* LiSnP (P3m1, trigonal): vdW-DF-C09 incompressibility 29 GPa
* ScAl$_{4}$Sb$_{4}$P (I-4, tetragonal): r2SCAN incompressibility 57 GPa
* La$_{4}$ZnIn (P4/mmm, tetragonal): PBEsol incompressibility 36 GPa
* ZrTiZn2Si4 (P4mm): PET-OMAD-S (machine-learned potential) incompressibility 120 GPa
* cubic K$_{2}$SiH$_{6}$: LDA incompressibility 26 GPa
* Ru$_{2}$CuAl$_{9}$ (P-3m1, trigonal): HSE06 incompressibility 139 GPa
* BeCdSn$_{2}$Sb$_{2}$As$_{2}$ (Fmm2, orthorhombic): MACE-MPA-0 (machine-learned potential) incompressibility 50 GPa
* Y3CoAl3Sn2 (P-62m): HSE06 incompressibility 84 GPa